Simulation summary

When Cs2BaCaZnSe4 (Cm) is calculated with PBEsol, the ε(0) is 12.5. We ran HSE06 on AlBGaP3 (P3m1, no. 156) (at 16 GPa) and found that its calculated electronic band gap is 1.15 eV. When In2Te (C2/m, no. 12) (-4.5% (001) biaxial strain, out-of-plane dimension fixed) is calculated with HSE06, the calculated electronic band gap is 0.00 eV. We ran WC on rock-salt ScSe (+1% equibiaxial strain in (001)) and found that its D(E) averaged from about 0.2 eV below to about 0.2 eV above E_F is 0.649 states/eV per atom and its average electron speed at the Fermi level is 6.209 10⁵ m/s.